We ran HSE06 on the C$_{\mathrm{B}}$–Mg$_{\mathrm{B}}$ complex in h-boron nitride (P6$_{3}$/mmc) (at the measured lattice, charge -1, spin 1/2, about C1 symmetry, nucleus: B with 3 N at 1.38 to 1.51 Å, 2.59 Å from the atom with the most spin) (remark: this charge is never the stable one) and found that its ¹¹B quadrupolar coupling constant C$_{Q}$ is 3.36 MHz, its asymmetry parameter η is 0.47, its Voronoi spin population of the atom is 0.035 electrons, its local s-channel spin population (PAW-sphere projection) is 0.001 electrons and its p-orbital spin population in the atom's PAW sphere is 0.018 electrons.